| compound | space group | case | theory | density of states within about 0.4 eV of the Fermi level [states/eV per atom] |
|---|---|---|---|---|
| Ga1 In1 Te2 | Pm | neutral In-site vacancy (V_In) (site 3 of 3), 24-atom cell | PBE+D4 | 0.359 |